DFT results

Q: What does RPBE give for SrIn2As2 (P63/mmc)?
A: The bulk modulus B_0 is 38 GPa.